First-principles data

Task: estimate the PBEsol result for interstitial palladium diffusion in wurtzite ZnO [P63mc, #186] (path: the lowest for long-range travel, charge 0) (remark: a rival form or path lies close; not checked against measurements).
Answer: migration volume (positive if pressure raises the barrier) 0.2 Å³, dE_m/dε for in-plane biaxial strain, (001) plane (ε > 0 in tension) -9 meV/%, min. dE_m/dε over orientations (uniaxial stress ∥ [100], tensile ε > 0) -6 meV/% and upper limit over orientations of the slope of hopping barrier versus tensile strain, uniaxial loading along [100] 4 meV/%

Task: estimate the HSE06 result for a nearest-neighbor Zr_Al–Y_Al pair in 2H-AlN (charge 0, spin 1/2, about Cs symmetry, nucleus: Al with 4 N at 1.82 to 1.91 Å, 3.29 Å from the atom with the most spin, mean of 2 alike).
Answer: e²qQ/h of ²⁷Al 3.46 MHz, EFG asymmetry parameter η 0.66, Voronoi atomic spin population ρ 0.008 electrons, net p-electron spin within the atom's projector augmented-wave sphere 0.002 electrons and d-orbital spin population in the atom's PAW sphere 0.001 electrons

Q: What does ωB97M-V/C-PCM//B3LYP-D4 give for the water-induced splitting of the Si–N linkage of SiF3-N(SiH3)2 (a molecular model of silicon nitride) in aqueous media (neat H₂O, associative path, 2 added explicit H₂O) (remark: this method missed its lab check)?
A: The Int3 adduct free energy vs. free reactants (25 °C) is 26.9 kJ mol⁻¹, the fourth transition-state free energy with respect to infinitely separated reactants (2 hydrogen transfers, 25 °C) is 45.6 kJ mol⁻¹, the free energy of the adduct INT4 relative to the isolated reactants at 25 °C is 8.2 kJ mol⁻¹, the ΔG(TS5, Si-N breaking) at 25 °C relative to separated reactants is 11.7 kJ mol⁻¹ and the Gibbs free energy of the product complex relative to the separated reactants at 25 °C is -16.9 kJ mol⁻¹.

Task: estimate the r²SCAN result for a nearest-neighbor Y_Hf–Sc_Hf pair in monoclinic HfO2 (charge-state-specific ground-state geometry) (remark: the pair may not be bound; not checked against measurements).
Answer: trace of the relaxation volume tensor for q = -2, EF at the VBM 9.4 Å³, defect relaxation volume in charge state -2 at EF = E_CBM 7.7 Å³, formation energy shift per percent of tensile biaxial (001) strain, q = -2, at EF = EV -196 meV/% and strain derivative of the defect formation energy under uniaxial tension along [100], charge state -2, Fermi level at the VBM -129 meV/%